Computed values

With rev-vdW-DF2, we obtain for MoSiO2 (P3m1, no. 156) (under an applied pressure of 4 GPa) a V/N of 11 Å³/atom.